Simulation summary

formula; symmetry; case; functional; result
tetragonal BaSnTi2O6; P4mm, No. 99; -; GGA-PBEsol; "calculated largest eigenvalue gap in the neighborhood of the Fermi level 1.257 eV; calculated energy gap between occupied and unoccupied states 1.257 eV"
YAlO3; Pnma; Ge substituting for O (5-fold site), 1 in 24; HSE12s; "calculated largest eigenvalue gap in the neighborhood of the Fermi level 2.594 eV; calculated energy gap between occupied and unoccupied states 2.298 eV"
triclinic RbSb2Se4; P-1, No. 2; substitutional S on the Se site (site 3 of 4), 1 of 24 replaced; rev-vdW-DF2; "calculated largest eigenvalue gap in the neighborhood of the Fermi level 0.989 eV; calculated energy gap between occupied and unoccupied states 0.989 eV"
tetragonal magnesium aluminium oxide; I41/amd, No. 141; substitutional Te on the Al site, 1 of 8 replaced; HSE; "calculated largest eigenvalue gap in the neighborhood of the Fermi level 1.737 eV; calculated energy gap between occupied and unoccupied states 1.737 eV; net spin magnetic moment per cell 1 Bohr magnetons; largest single-site spin moment (m_max) 0.510 Bohr magnetons"
cubic ordered Mg0.25Hg0.75Se; P-43m, No. 215; -; HSE; "calculated largest eigenvalue gap in the neighborhood of the Fermi level 0.748 eV; calculated energy gap between occupied and unoccupied states 0.748 eV"
triclinic YPSe4; P-1, No. 2; -; revPBE0; "calculated largest eigenvalue gap in the neighborhood of the Fermi level 2.778 eV; calculated energy gap between occupied and unoccupied states 2.778 eV"
trigonal Cd6Zn2Se5Te3; P3m1, No. 156; -; HSE; "calculated largest eigenvalue gap in the neighborhood of the Fermi level 0.887 eV; calculated energy gap between occupied and unoccupied states 0.887 eV"
orthorhombic NbCl2BrI; Immm, No. 71; neutral Cu at an interstitial site, 30-atom simulation cell; HSE06+D3(BJ); "calculated largest eigenvalue gap in the neighborhood of the Fermi level 0.928 eV; calculated energy gap between occupied and unoccupied states 0.660 eV; net spin magnetic moment per cell 1 Bohr magnetons; largest single-site spin moment (m_max) 0.267 Bohr magnetons"